Calculated properties

Q: What does r2SCAN give for Ca₃Pd₆Bi₅ (space group Immm, no. 71)?
A: The hyperbolic bandwidth is 0.00 eV and the interband ε_2 averaged over 800–2500 nm is 34.

Task: estimate the r2SCAN result for YZr2Zn (space group P4mm).
Answer: hyperbolic bandwidth 0.00 eV and interband ε_2 averaged over 800–2500 nm 42

Task: estimate the r2SCAN result for V3AuC2 (space group P63/mmc).
Answer: hyperbolic bandwidth 0.00 eV and interband ε_2 averaged over 800–2500 nm 46

Q: What does r2SCAN give for Ca₃Cu₂In₄ (space group C2/m, no. 12)?
A: The hyperbolic bandwidth is 0.00 eV and the interband ε_2 averaged over 800–2500 nm is 29.

Q: What does r2SCAN give for SrRuGe₃ (space group I4mm, no. 107)?
A: The hyperbolic bandwidth is 0.00 eV and the interband ε_2 averaged over 800–2500 nm is 38.

Q: What does r2SCAN give for TlSc₃N₂ (space group P6₃/mmc, no. 194)?
A: The hyperbolic bandwidth is 0.71 eV and the interband ε_2 averaged over 800–2500 nm is 14.

Q: What does r2SCAN give for AgIn₅Ga₂ (space group Cmcm, no. 63)?
A: The hyperbolic bandwidth is 0.00 eV and the interband ε_2 averaged over 800–2500 nm is 82.

Task: estimate the r2SCAN result for LaIrSi (space group P6₃/mmc, no. 194).
Answer: hyperbolic bandwidth 0.00 eV and interband ε_2 averaged over 800–2500 nm 37

Q: What does r2SCAN give for SrMg₁₁Zn (space group C2/m, no. 12)?
A: The hyperbolic bandwidth is 0.00 eV and the interband ε_2 averaged over 800–2500 nm is 64.

Q: What does r2SCAN give for Ba2Pd2Ga (space group Immm)?
A: The hyperbolic bandwidth is 0.00 eV and the interband ε_2 averaged over 800–2500 nm is 32.

Q: What does r2SCAN give for Ca₂Pd₄Ge₃Bi (space group P-4m2, no. 115)?
A: The hyperbolic bandwidth is 0.11 eV and the interband ε_2 averaged over 800–2500 nm is 40.

Q: What does r2SCAN give for Mg₅Zn₆Al (space group Immm, no. 71)?
A: The hyperbolic bandwidth is 0.00 eV and the interband ε_2 averaged over 800–2500 nm is 71.

Q: What does r2SCAN give for Y₂NiAu₃ (space group Pmm2, no. 25)?
A: The hyperbolic bandwidth is 0.00 eV and the interband ε_2 averaged over 800–2500 nm is 27.

Q: What does r2SCAN give for La₂NiAuC (space group P4/mmm, no. 123)?
A: The hyperbolic bandwidth is 0.00 eV and the interband ε_2 averaged over 800–2500 nm is 25.

Q: What does r2SCAN give for Rh3ZnIn2 (space group P4/mmm)?
A: The hyperbolic bandwidth is 0.00 eV and the interband ε_2 averaged over 800–2500 nm is 22.

Q: What does r2SCAN give for CaPdGa₃ (space group I4mm, no. 107)?
A: The hyperbolic bandwidth is 0.00 eV and the interband ε_2 averaged over 800–2500 nm is 31.

Q: What does r2SCAN give for SrMg₉In₃ (space group C2/m, no. 12)?
A: The hyperbolic bandwidth is 0.00 eV and the interband ε_2 averaged over 800–2500 nm is 65.

Task: estimate the r2SCAN result for Ca₂Cu₃AuGa₄ (space group P-4m2, no. 115).
Answer: hyperbolic bandwidth 0.00 eV and interband ε_2 averaged over 800–2500 nm 37

Task: estimate the r2SCAN result for Sr₂Ni₂Ag (space group Immm, no. 71).
Answer: hyperbolic bandwidth 0.00 eV and interband ε_2 averaged over 800–2500 nm 24

Task: estimate the r2SCAN result for LaPd₂Zn₄ (space group P4₂/mnm, no. 136).
Answer: hyperbolic bandwidth 0.00 eV and interband ε_2 averaged over 800–2500 nm 35

Q: What does r2SCAN give for Ca2Ni3ZnSi4 (space group P-4m2)?
A: The hyperbolic bandwidth is 0.00 eV and the interband ε_2 averaged over 800–2500 nm is 30.

Task: estimate the r2SCAN result for Sc₃Au₄Al₇ (space group C2/m, no. 12).
Answer: hyperbolic bandwidth 0.00 eV and interband ε_2 averaged over 800–2500 nm 43

Task: estimate the r2SCAN result for MgCo₈ (space group I4/mmm, no. 139).
Answer: hyperbolic bandwidth 0.00 eV and interband ε_2 averaged over 800–2500 nm 46

Task: estimate the r2SCAN result for Ba₂MgAg₆Ga (space group R-3m, no. 166).
Answer: hyperbolic bandwidth 0.00 eV and interband ε_2 averaged over 800–2500 nm 40